Q: What does HSE06 hybrid DFT give for Ba3GaN3 [C2/m, No. 12]?
A: The theoretical min. direct gap is 2.24 eV.